Relaxed structures from a DFT study of Si on C's site near the interface of Al2O3 on 4H-SiC(0001)

They can include metastable forms and reference structures, such as a clean host or a free molecule. Learned potentials proposed many of the starting structures, and made any amorphous part.

A periodic cell (Al50C74H4O81Si76, charge +4), relaxed in r2SCAN:
285
Lattice="11.0974 0 0 -0.4268 11.0892 0 0.2194 0.2714 24.2736" pbc="T T T"
C 8.152 0.76 0.111
C 5.533 9.552 0.118
C 2.506 10.513 0.134
C 10.309 3.055 0.224
C 7.314 3.7 0.208
C 4.31 4.33 0.161
C 6.552 6.601 0.178
C 0.348 8.226 0.184
C 8.632 8.897 0.238
C 0.013 0.087 0.276
C 5.161 1.459 0.291
C 2.187 2.338 0.332
C 1.323 5.207 0.335
C 9.474 5.949 0.415
Si 6.479 0.242 0.799
Si 8.592 2.479 0.793
Si 5.635 3.188 0.842
Si 4.904 5.993 0.761
Si 6.868 8.352 0.774
Si 3.464 1.089 0.949
Si 0.442 1.823 0.876
Si 7.761 5.388 0.891
Si 1.436 7.001 0.949
Si 3.878 9.442 0.916
Si 0.823 9.907 0.856
Si 8.967 10.658 0.851
Si 2.663 4.021 1
Si 9.833 7.677 0.989
Si 10.673 4.696 1.056
C 6.45 0.261 2.71
C 8.588 2.491 2.722
C 5.597 3.23 2.743
C 4.733 6.191 2.675
C 6.886 8.412 2.689
C 3.853 9.187 2.743
C 0.896 9.913 2.747
C 9.004 10.646 2.746
C 3.452 1.033 2.795
C 0.479 1.785 2.767
C 2.61 4 2.834
C 7.728 5.441 2.776
C 1.726 6.953 2.779
C 9.861 7.687 2.835
C 10.713 4.72 2.877
Si 5.178 7.922 3.332
Si 1.738 0.543 3.411
Si 9.859 1.278 3.394
Si 6.889 1.996 3.37
Si 3.906 2.763 3.431
Si 8.985 4.2 3.434
Si 6.024 4.953 3.39
Si 3.041 5.727 3.403
Si 8.138 7.176 3.405
Si 2.152 8.69 3.41
Si 10.279 9.425 3.412
Si 7.305 10.133 3.374
Si 4.33 10.91 3.416
Si 0.903 3.484 3.462
Si 0.018 6.451 3.482
C 5.161 7.931 5.244
C 1.75 0.538 5.297
C 9.862 1.282 5.29
C 6.874 2.006 5.272
C 3.892 2.756 5.308
C 0.904 3.493 5.33
C 8.999 4.224 5.315
C 6.011 4.975 5.28
C 3.035 5.727 5.291
C 0.044 6.454 5.34
C 8.145 7.192 5.291
C 2.175 8.672 5.292
C 10.29 9.423 5.296
C 7.3 10.141 5.27
C 4.315 10.887 5.291
Si 6.452 0.284 5.918
Si 3.456 1.031 5.929
Si 0.47 1.767 5.94
Si 8.572 2.501 5.933
Si 5.603 3.248 5.922
Si 2.611 3.995 5.938
Si 7.72 5.469 5.926
Si 4.74 6.214 5.919
Si 1.756 6.95 5.946
Si 9.852 7.7 5.931
Si 6.864 8.425 5.914
Si 3.886 9.16 5.919
Si 0.897 9.906 5.934
Si 9.003 10.649 5.92
Si 10.71 4.721 5.953
C 6.444 0.281 7.801
C 3.463 1.031 7.807
C 0.48 1.765 7.819
C 8.57 2.506 7.818
C 5.609 3.256 7.806
C 2.616 3.992 7.819
C 10.715 4.724 7.829
C 7.732 5.476 7.804
C 4.746 6.214 7.807
C 1.759 6.94 7.825
C 9.862 7.699 7.804
C 6.867 8.425 7.802
C 3.886 9.162 7.811
C 0.908 9.894 7.814
C 9.005 10.65 7.803
Si 5.171 1.531 8.439
Si 8.569 8.93 8.45
Si 10.719 11.128 8.446
Si 8.133 0.781 8.456
Si 2.189 2.269 8.457
Si 10.278 2.994 8.452
Si 7.306 3.77 8.467
Si 4.323 4.489 8.45
Si 1.327 5.218 8.468
Si 9.432 5.984 8.453
Si 6.449 6.704 8.463
Si 3.46 7.444 8.466
Si 0.47 8.173 8.461
Si 5.585 9.653 8.47
Si 2.606 10.405 8.464
C 8.117 0.773 10.348
C 5.18 1.54 10.306
C 10.274 2.976 10.328
C 4.329 4.478 10.338
C 9.454 6 10.316
C 6.463 6.698 10.343
C 0.488 8.156 10.348
C 8.573 8.935 10.324
C 10.734 11.11 10.323
C 2.205 2.27 10.357
C 7.321 3.795 10.373
C 1.331 5.196 10.364
C 3.458 7.434 10.36
C 5.58 9.64 10.37
C 2.614 10.414 10.364
Si 0.489 1.748 10.926
Si 8.56 2.495 10.927
Si 5.63 3.253 10.948
Si 9.013 10.649 10.939
Si 6.412 0.271 11.013
Si 3.496 1.05 10.987
Si 2.631 3.987 10.969
Si 10.699 4.713 10.956
Si 4.77 6.202 10.971
Si 1.759 6.904 10.989
Si 9.872 7.71 10.986
Si 6.886 8.41 11.022
Si 3.88 9.148 10.998
Si 0.917 9.868 10.976
Si 7.795 5.531 11.06
H 0.531 1.701 12.397
O 10.572 4.691 12.533
H 4.745 6.182 12.459
O 6.169 0.3 12.629
O 8.427 2.462 12.573
O 5.614 3.19 12.608
O 2.774 4.005 12.636
O 1.849 6.862 12.642
O 9.765 7.899 12.626
O 6.918 8.292 12.614
O 3.736 9.254 12.648
O 0.901 9.674 12.614
O 9.104 10.748 12.564
O 3.631 1.144 12.655
O 8 5.721 12.676
Al 4.242 10.84 13.531
Al 4.013 2.905 13.594
Al 8.13 7.444 13.587
Al 9.373 4.118 13.692
Al 2.042 8.484 13.705
Al 10.211 9.441 13.719
Al 9.596 1.048 13.793
Al 6.917 2.396 13.793
Al 2.566 5.438 13.942
O 10.358 2.633 14.119
O 10.52 11.127 14.449
O 7.978 1.048 14.61
O 5.155 1.957 14.65
O 7.759 3.793 14.609
O 8.735 8.922 14.623
O 3.952 4.42 14.712
O 2.873 7.103 14.749
O 2.747 10.167 14.68
O 0.514 8.764 14.798
O 2.072 1.705 14.905
O 1.277 4.576 14.949
Al 1.131 11.081 14.933
Al 0.731 2.824 15.061
O 9.772 5.264 15.052
O 5.13 10.552 15.233
O 7.632 6.851 15.255
Al 7.939 5.168 15.746
Al 6.723 11.22 15.809
Al 0.153 5.53 15.96
Al 8.178 8.413 16.23
Al 3.841 9.623 16.161
Al 4.771 1.331 16.262
Al 4.466 4.402 16.393
Al 2.878 7.17 16.512
O 10.951 2.375 16.612
Al 0.418 8.646 16.612
O 6.249 4.412 16.744
O 1 6.908 16.676
O 0.646 10.667 16.678
O 4.572 7.997 16.778
O 6.422 1.401 16.916
O 7.437 10.053 16.897
O 2.358 8.888 16.991
O 4.049 2.775 17.073
O 9.746 8.494 17.168
O 3.549 11.086 17.246
O 8.894 5.09 17.329
O 3.273 5.53 17.265
Al 0.247 0.951 17.549
O 0.352 4.679 17.575
Al 6.868 2.98 17.675
Al 10.031 3.576 17.712
O 7.329 7.494 17.728
O 8.541 2.613 18.043
Al 1.905 10.437 18.058
Al 5.642 7.8 18.177
Al 1.88 5.1 18.343
O 1.828 1.163 18.396
Al 8.693 6.526 18.352
Al 3.287 2.164 18.528
O 9.708 11.212 18.582
O 0.622 9.097 18.675
Al 7.143 10.332 18.669
O 5.546 9.535 18.797
Al 9.898 9.15 18.96
O 10.614 2.643 19.219
O 2.389 3.57 19.204
O 6.232 3.507 19.347
O 4.668 1.359 19.403
Al 9.154 1.484 19.38
O 9.875 7.291 19.442
O 5.385 6.475 19.483
Al 4.355 10.669 19.453
O 7.388 0.824 19.559
O 8.2 9.332 19.624
O 1.56 6.243 19.693
O 2.647 10.373 19.711
O 8.164 5.558 19.762
Al 1.545 8.04 19.772
Al 6.502 5.155 19.915
Al 1.013 2.807 20.064
O 3.329 8.097 20.07
Al 5.957 2.102 20.425
Al 9.419 6.281 20.909
Al 4.341 6.992 20.916
O 1.483 1.376 21.05
O 10.225 9.709 21.012
O 9.603 1.191 21.206
O 0.687 4.085 21.24
O 4.589 10.379 21.256
Al 1.463 5.713 21.444
O 1.348 8.792 21.41
Al 8.507 9.193 21.401
Al 2.96 9.509 21.375
Al 11.128 0.304 21.485
O 4.426 2.599 21.583
O 3.393 5.554 21.632
O 8.279 7.405 21.703
O 7.182 2.333 21.808
O 6.439 5.132 21.769
O 10.979 6.748 21.772
O 5.702 7.878 21.79
O 9.221 4.66 22.018
O 7.266 10.354 21.983
Al 2.983 1.491 22.056
Al 8.236 0.94 22.351
Al 5.708 9.615 22.366
Al 7.637 3.946 22.503
Al 6.862 6.778 22.496
Al -0.052 8.492 22.459
Al 3.972 4.09 22.559
O 3.459 8.204 22.607
Al 10.79 4.138 22.715
O 2.756 10.999 22.938
O 0.378 0.328 23.143
O 9.332 9.131 23.127
O 2.606 2.842 23.16
O 1.214 5.227 23.256
H 5.365 1.753 23.47
H 9.729 6.263 23.6
Si 3.631 7.702 24.098

A periodic cell (Al50C74H4O81Si76, charge +4), relaxed in r2SCAN:
285
Lattice="11.0974 0 0 -0.4268 11.0892 0 0.2194 0.2714 24.2736" pbc="T T T"
C 8.16 0.785 0.107
C 5.59 9.656 0.132
C 2.514 10.497 0.143
C 10.276 3.033 0.221
C 7.288 3.731 0.205
C 4.254 4.429 0.175
C 6.512 6.656 0.174
C 0.323 8.21 0.184
C 8.637 8.914 0.24
C 0.029 0.08 0.274
C 5.156 1.513 0.297
C 2.186 2.329 0.338
C 1.207 5.132 0.364
C 9.44 5.951 0.418
Si 6.499 0.283 0.799
Si 8.575 2.49 0.79
Si 4.894 6.075 0.817
Si 6.876 8.407 0.776
Si 0.431 1.821 0.878
Si 5.614 3.244 0.852
Si 7.733 5.417 0.892
Si 1.442 6.923 0.867
Si 3.986 9.442 0.945
Si 0.83 9.876 0.855
Si 8.97 10.672 0.853
Si 3.481 1.093 0.972
Si 2.616 4.034 1.015
Si 9.828 7.679 0.987
Si 10.631 4.667 1.056
C 6.45 0.292 2.717
C 8.574 2.51 2.724
C 5.58 3.26 2.749
C 4.724 6.222 2.7
C 1.723 6.955 2.745
C 6.885 8.436 2.696
C 0.898 9.917 2.744
C 9.004 10.661 2.747
C 3.453 1.047 2.809
C 0.473 1.794 2.769
C 2.596 4.012 2.846
C 7.709 5.463 2.778
C 9.854 7.696 2.834
C 3.869 9.207 2.765
C 10.69 4.723 2.882
Si 1.734 0.548 3.41
Si 9.85 1.294 3.394
Si 6.879 2.019 3.376
Si 3.894 2.781 3.441
Si 8.971 4.218 3.439
Si 6.014 4.975 3.405
Si 3.023 5.744 3.406
Si 8.134 7.195 3.407
Si 5.182 7.948 3.357
Si 2.155 8.687 3.391
Si 10.279 9.433 3.408
Si 7.303 10.157 3.377
Si 4.335 10.929 3.43
Si 0.886 3.496 3.465
Si 0.02 6.459 3.463
C 1.745 0.549 5.297
C 9.855 1.298 5.292
C 6.866 2.025 5.278
C 3.886 2.771 5.316
C 0.896 3.504 5.335
C 8.987 4.24 5.32
C 6.003 4.991 5.29
C 3.028 5.74 5.294
C 0.041 6.465 5.33
C 8.14 7.206 5.295
C 5.161 7.946 5.259
C 2.174 8.68 5.283
C 10.286 9.435 5.294
C 7.296 10.158 5.274
C 4.312 10.904 5.302
Si 6.449 0.301 5.923
Si 3.451 1.045 5.933
Si 0.464 1.779 5.941
Si 8.564 2.517 5.936
Si 5.596 3.263 5.929
Si 2.603 4.009 5.941
Si 7.712 5.486 5.931
Si 4.733 6.23 5.926
Si 1.749 6.963 5.943
Si 9.849 7.712 5.927
Si 6.863 8.442 5.92
Si 3.881 9.175 5.921
Si 0.895 9.915 5.929
Si 9 10.663 5.92
Si 10.701 4.737 5.951
C 6.442 0.293 7.805
C 3.459 1.042 7.812
C 0.477 1.775 7.821
C 8.566 2.517 7.822
C 5.605 3.268 7.811
C 2.611 4.004 7.822
C 10.71 4.735 7.829
C 7.727 5.487 7.808
C 4.741 6.224 7.812
C 1.754 6.95 7.825
C 9.859 7.708 7.802
C 6.865 8.437 7.806
C 3.882 9.172 7.813
C 0.906 9.903 7.812
C 9.003 10.66 7.804
Si 5.168 1.542 8.441
Si 10.718 11.137 8.447
Si 8.132 0.792 8.458
Si 2.185 2.28 8.459
Si 10.274 3.004 8.452
Si 7.302 3.781 8.47
Si 4.318 4.5 8.454
Si 1.321 5.228 8.47
Si 9.428 5.995 8.454
Si 6.444 6.716 8.466
Si 3.455 7.455 8.468
Si 0.466 8.183 8.46
Si 8.567 8.941 8.451
Si 5.582 9.665 8.472
Si 2.603 10.416 8.465
C 5.178 1.548 10.309
C 10.273 2.982 10.329
C 4.327 4.486 10.342
C 9.452 6.006 10.318
C 6.46 6.706 10.345
C 0.486 8.164 10.347
C 8.573 8.942 10.324
C 10.734 11.117 10.324
C 8.117 0.78 10.351
C 2.203 2.277 10.36
C 7.32 3.802 10.376
C 1.327 5.203 10.367
C 3.456 7.442 10.362
C 5.579 9.649 10.372
C 2.613 10.421 10.365
Si 0.488 1.756 10.928
Si 8.559 2.502 10.928
Si 9.013 10.654 10.94
Si 6.412 0.279 11.014
Si 3.494 1.057 10.987
Si 5.629 3.26 10.95
Si 2.629 3.994 10.97
Si 10.696 4.72 10.959
Si 4.767 6.209 10.974
Si 1.757 6.91 10.988
Si 9.871 7.715 10.985
Si 6.887 8.417 11.024
Si 3.879 9.155 10.999
Si 0.916 9.874 10.978
Si 7.792 5.538 11.061
H 0.529 1.706 12.399
O 10.568 4.687 12.535
H 4.744 6.19 12.461
O 6.173 0.312 12.631
O 8.431 2.465 12.575
O 5.615 3.193 12.61
O 2.774 4.007 12.637
O 1.845 6.867 12.641
O 9.767 7.899 12.625
O 6.92 8.298 12.617
O 3.738 9.26 12.649
O 0.902 9.677 12.616
O 9.107 10.747 12.565
O 3.63 1.148 12.655
O 7.994 5.728 12.675
Al 4.245 10.848 13.533
Al 4.018 2.905 13.591
Al 8.129 7.441 13.586
Al 9.375 4.103 13.694
Al 2.045 8.479 13.701
Al 10.214 9.436 13.717
Al 9.6 1.039 13.798
Al 6.918 2.385 13.79
Al 2.567 5.429 13.943
O 10.362 2.623 14.123
O 10.519 11.117 14.455
O 7.982 1.04 14.611
O 5.154 1.945 14.644
O 7.758 3.784 14.609
O 8.741 8.916 14.623
O 3.956 4.415 14.711
O 2.874 7.094 14.744
O 2.753 10.164 14.684
O 0.521 8.759 14.797
O 2.073 1.689 14.911
Al 1.13 11.066 14.935
O 1.28 4.563 14.951
Al 0.735 2.81 15.065
O 9.772 5.251 15.053
O 5.136 10.546 15.232
O 7.637 6.844 15.255
Al 7.942 5.158 15.745
Al 6.731 11.21 15.812
Al 0.153 5.514 15.96
Al 8.192 8.405 16.229
Al 3.848 9.609 16.155
Al 4.775 1.318 16.257
Al 4.469 4.392 16.393
Al 2.88 7.157 16.506
O 10.956 2.36 16.614
Al 0.423 8.63 16.609
O 6.251 4.397 16.746
O 1.003 6.894 16.672
O 0.647 10.65 16.681
O 4.578 7.982 16.757
O 6.423 1.391 16.912
O 7.446 10.041 16.898
O 2.365 8.874 16.985
O 4.043 2.763 17.058
O 9.757 8.477 17.171
O 8.894 5.074 17.33
O 3.272 5.519 17.264
O 3.57 11.067 17.258
Al 0.249 0.937 17.556
O 0.348 4.668 17.577
Al 6.874 2.963 17.673
Al 10.032 3.557 17.714
O 7.35 7.487 17.722
O 8.547 2.593 18.041
Al 5.66 7.787 18.142
Al 1.906 10.417 18.051
Al 1.875 5.093 18.343
Al 8.712 6.516 18.35
O 1.833 1.147 18.394
Al 3.28 2.164 18.516
O 9.715 11.187 18.586
O 0.634 9.077 18.687
Al 7.151 10.304 18.676
O 5.55 9.513 18.781
Al 9.909 9.134 18.969
O 10.618 2.61 19.216
O 2.387 3.563 19.196
O 6.248 3.485 19.346
O 4.655 1.377 19.394
Al 9.151 1.457 19.38
O 5.398 6.425 19.412
O 9.887 7.279 19.445
Al 4.367 10.689 19.401
O 7.387 0.801 19.548
O 8.213 9.316 19.634
O 1.565 6.23 19.697
O 2.664 10.343 19.68
O 8.179 5.553 19.762
Al 1.549 8.021 19.793
Al 6.527 5.13 19.898
Al 1.018 2.79 20.06
O 3.342 8.069 20.096
Al 5.941 2.095 20.436
Al 4.389 6.931 20.83
Al 9.424 6.276 20.919
O 10.248 9.686 21.025
O 1.497 1.363 21.054
O 9.59 1.153 21.208
O 0.678 4.071 21.221
O 4.597 10.448 21.211
Al 3 9.512 21.319
O 1.402 8.759 21.448
Al 8.495 9.189 21.419
Al 11.129 0.292 21.49
Al 1.447 5.705 21.457
O 4.42 2.629 21.585
O 3.394 5.588 21.637
O 8.29 7.395 21.724
O 5.706 7.837 21.714
O 7.174 2.319 21.808
O 6.437 5.123 21.754
O 10.985 6.753 21.771
O 9.222 4.646 22.015
O 7.219 10.319 21.984
Al 2.996 1.503 22.066
Al 8.208 0.903 22.349
Al 5.614 9.582 22.376
Al 7.635 3.936 22.498
Al 6.852 6.776 22.487
Al -0.043 8.496 22.463
Al 3.96 4.119 22.571
Al 10.788 4.106 22.71
O 3.666 8.529 22.693
O 2.777 11.043 22.996
O 0.399 0.339 23.146
O 9.328 9.16 23.129
O 2.616 2.848 23.176
O 1.185 5.173 23.243
H 5.356 1.789 23.477
H 9.714 6.258 23.604
Si 3.54 7.815 24.111

A periodic cell (Al50C74H4O81Si76, charge +1, net moment 1 μB), relaxed in r2SCAN:
285
Lattice="11.0974 0 0 -0.4268 11.0892 0 0.2194 0.2714 24.2736" pbc="T T T"
C 8.169 0.763 0.12
C 10.327 3.064 0.223
C 7.309 3.71 0.217
C 4.284 4.464 0.201
C 6.522 6.633 0.218
C 0.484 8.267 0.183
C 5.576 9.57 0.201
C 0.066 0.059 0.296
C 5.162 1.461 0.285
C 2.233 2.288 0.325
C 8.69 8.89 0.256
C 1.316 5.208 0.378
C 9.49 5.956 0.422
C 2.599 10.194 0.526
Si 6.484 0.226 0.814
Si 8.602 2.483 0.793
Si 5.607 3.226 0.844
Si 6.907 8.373 0.801
Si 3.479 0.928 0.89
Si 0.471 1.821 0.855
Si 7.751 5.407 0.903
Si 4.858 6.147 0.883
Si 1.707 6.96 0.944
Si 8.997 10.661 0.865
Si 2.661 3.999 1.013
Si 9.903 7.675 0.975
Si 10.716 4.708 1.069
Si 4.045 9.141 1.112
Si 0.849 9.943 1.081
C 6.471 0.252 2.736
C 8.609 2.482 2.729
C 6.925 8.392 2.734
C 3.473 0.995 2.783
C 0.501 1.761 2.766
C 5.61 3.218 2.751
C 7.751 5.428 2.792
C 4.778 6.171 2.781
C 1.783 6.938 2.808
C 9.915 7.674 2.831
C 9.022 10.626 2.769
C 2.631 3.983 2.853
C 10.734 4.706 2.893
C 3.941 9.104 2.915
C 0.884 9.88 2.904
Si 9.877 1.264 3.403
Si 6.903 1.982 3.377
Si 3.921 2.725 3.428
Si 9.011 4.19 3.445
Si 6.051 4.927 3.422
Si 8.181 7.159 3.417
Si 7.321 10.122 3.4
Si 4.354 10.877 3.443
Si 1.767 0.534 3.452
Si 0.922 3.466 3.469
Si 3.078 5.703 3.452
Si 0.072 6.436 3.483
Si 5.241 7.879 3.458
Si 2.201 8.654 3.488
Si 10.277 9.403 3.481
C 1.773 0.524 5.332
C 9.884 1.262 5.305
C 6.897 1.988 5.286
C 3.915 2.732 5.317
C 0.926 3.47 5.342
C 9.024 4.205 5.328
C 6.044 4.947 5.312
C 3.063 5.703 5.333
C 8.181 7.169 5.311
C 5.21 7.897 5.338
C 10.296 9.396 5.35
C 7.319 10.122 5.3
C 4.337 10.87 5.324
C 0.075 6.437 5.352
C 2.202 8.646 5.355
Si 6.473 0.267 5.939
Si 8.595 2.483 5.944
Si 5.627 3.222 5.939
Si 7.75 5.445 5.947
Si 3.482 1.012 5.954
Si 0.49 1.749 5.959
Si 2.636 3.967 5.954
Si 10.735 4.702 5.962
Si 4.776 6.18 5.966
Si 1.782 6.923 5.981
Si 9.88 7.67 5.964
Si 6.907 8.402 5.96
Si 3.921 9.139 5.963
Si 0.917 9.885 5.965
Si 9.018 10.631 5.951
C 6.463 0.265 7.822
C 3.482 1.014 7.83
C 0.495 1.748 7.837
C 8.588 2.489 7.83
C 5.627 3.235 7.822
C 2.634 3.969 7.834
C 10.735 4.705 7.839
C 7.755 5.458 7.824
C 4.769 6.189 7.845
C 9.883 7.675 7.832
C 6.896 8.406 7.841
C 3.91 9.145 7.848
C 0.925 9.878 7.841
C 9.021 10.634 7.83
C 1.779 6.918 7.854
Si 5.194 1.509 8.449
Si 8.156 0.762 8.466
Si 2.207 2.245 8.466
Si 10.299 2.974 8.459
Si 7.328 3.748 8.472
Si 4.344 4.462 8.464
Si 1.347 5.192 8.477
Si 9.458 5.956 8.468
Si 6.481 6.678 8.487
Si 3.487 7.42 8.485
Si 0.493 8.15 8.477
Si 8.599 8.906 8.472
Si 5.616 9.633 8.492
Si 2.629 10.384 8.479
Si 10.738 11.108 8.461
C 5.191 1.526 10.317
C 10.286 2.965 10.338
C 9.474 5.977 10.334
C 8.592 8.917 10.345
C 10.742 11.096 10.341
C 8.132 0.76 10.359
C 2.211 2.255 10.369
C 7.335 3.774 10.383
C 4.341 4.462 10.353
C 1.344 5.181 10.373
C 6.484 6.677 10.371
C 3.475 7.419 10.38
C 0.502 8.142 10.365
C 5.6 9.629 10.397
C 2.626 10.399 10.38
Si 0.489 1.741 10.927
Si 8.566 2.484 10.917
Si 5.635 3.244 10.939
Si 9.012 10.638 10.936
Si 6.418 0.272 11.006
Si 3.5 1.044 10.977
Si 2.635 3.977 10.958
Si 10.709 4.706 10.963
Si 4.78 6.191 10.974
Si 1.767 6.894 10.979
Si 9.877 7.698 10.981
Si 6.893 8.399 11.026
Si 3.889 9.142 10.993
Si 0.921 9.864 10.97
Si 7.807 5.514 11.055
H 0.523 1.698 12.402
O 10.611 4.663 12.546
H 4.743 6.16 12.466
O 6.186 0.326 12.633
O 8.438 2.444 12.574
O 5.616 3.186 12.609
O 2.767 3.997 12.633
O 1.847 6.848 12.641
O 9.779 7.877 12.63
O 6.935 8.264 12.623
O 0.9 9.679 12.619
O 9.096 10.733 12.569
O 3.63 1.139 12.652
O 8.043 5.668 12.689
O 3.742 9.243 12.65
Al 4.258 10.836 13.51
Al 4.009 2.908 13.566
Al 8.151 7.425 13.579
Al 9.342 4.145 13.659
Al 2.04 8.486 13.682
Al 10.208 9.438 13.695
Al 9.577 1.06 13.772
Al 6.913 2.377 13.765
Al 2.553 5.444 13.91
O 10.324 2.647 14.144
O 10.51 11.135 14.43
O 7.964 1.051 14.61
O 5.117 1.94 14.636
O 7.731 3.786 14.601
O 8.756 8.898 14.617
O 3.937 4.429 14.699
O 2.868 7.105 14.731
O 2.735 10.175 14.651
O 0.505 8.739 14.784
O 2.05 1.719 14.899
O 1.265 4.591 14.947
Al 1.126 11.092 14.877
O 9.742 5.279 15.045
Al 0.708 2.84 15.056
O 7.604 6.853 15.244
O 5.164 10.468 15.159
Al 7.888 5.166 15.728
Al 6.682 11.221 15.788
Al 0.13 5.552 15.93
Al 3.856 9.624 16.102
Al 8.177 8.421 16.215
Al 4.696 1.405 16.251
Al 4.422 4.437 16.384
Al 2.878 7.189 16.484
O 10.956 2.405 16.629
Al 0.408 8.653 16.596
O 0.626 10.662 16.619
O 6.198 4.407 16.724
O 1.005 6.908 16.682
O 4.564 7.983 16.736
O 7.473 10.076 16.849
O 6.345 1.399 16.888
O 2.358 8.9 16.939
O 3.971 2.827 17.069
O 3.537 11.115 17.133
O 9.743 8.494 17.164
O 8.814 5.1 17.315
O 3.24 5.56 17.256
Al 0.229 0.935 17.496
O 0.264 4.732 17.557
Al 6.815 2.968 17.658
Al 9.946 3.603 17.668
O 7.32 7.519 17.714
O 8.489 2.581 17.913
Al 1.923 10.475 17.944
Al 5.624 7.819 18.146
O 1.804 1.158 18.33
Al 1.79 5.217 18.303
Al 8.665 6.533 18.351
Al 3.172 2.245 18.521
O 0.621 9.124 18.644
Al 7.178 10.328 18.623
O 9.697 11.269 18.563
O 5.563 9.57 18.652
Al 9.909 9.135 18.978
O 10.42 2.801 19.248
O 2.245 3.647 19.151
Al 9.087 1.507 19.344
O 6.229 3.529 19.335
Al 4.444 10.76 19.346
O 4.576 1.454 19.381
O 5.402 6.474 19.444
O 9.84 7.301 19.439
O 7.382 0.805 19.468
O 2.733 10.343 19.494
O 8.209 9.349 19.623
O 1.535 6.353 19.666
Al 1.665 8.146 19.713
O 8.165 5.556 19.761
Al 6.507 5.168 19.926
Al 0.812 3.046 20.045
O 3.409 8.134 20.003
Al 5.786 2.228 20.485
Al 9.378 6.319 20.931
Al 4.354 7.01 20.856
O 1.227 1.652 21.012
O 10.22 9.76 21.006
O 4.751 10.459 21.077
O 9.507 1.182 21.208
O 0.586 4.312 21.209
Al 2.98 9.828 21.222
O 1.422 8.784 21.385
Al 8.443 9.221 21.422
Al 11.085 0.409 21.513
O 4.331 2.867 21.485
Al 1.414 5.895 21.463
O 3.335 5.703 21.643
O 8.195 7.427 21.682
O 7.093 2.341 21.805
O 6.421 5.143 21.771
O 10.914 6.869 21.792
O 5.615 7.833 21.823
Al 2.846 1.74 21.861
O 9.184 4.709 22.047
O 7.185 10.311 22.048
O 2.557 11.213 22.176
Al -0.092 8.632 22.35
Al 8.141 0.91 22.356
Al 5.508 9.581 22.423
Al 7.611 3.951 22.518
Al 6.806 6.793 22.537
Al 3.909 4.256 22.604
O 3.581 8.789 22.628
Al 10.781 4.248 22.751
O 9.336 9.085 23.122
O 2.594 2.94 23.157
O -0.075 11.22 23.159
O 1.196 5.312 23.252
H 5.364 1.725 23.463
H 9.744 6.283 23.609
Si 2.5 8.983 23.796
